First-principles data

A surface Zn atom (bonded to 4 O, and to Cl of the adsorbate; 1.0 Å below the adsorbate-free surface's top heavy atom) beside intact adsorbed BCl3 on hydroxylated wurtzite ZnO(0001), with 5.6 bridging OH per nm² (coverage 0.92 per nm²) was studied in r2SCAN ΔSCF on r2SCAN+rVV10 geometries (remark: its lab check passed, but had no case like this; the slab has an unscreened polarization field; the slab's own field lowers the top's lines by roughly 0.2 eV against the substrate's; its calibration, in a metal, may not carry over; at best metastable, as a reacted form is lower; a bond of the surface opens), where its Zn 2p3/2 BE (vs. E_vac of the adsorbate-free surface, one-point calibration to experiment) equals 1024.13 eV.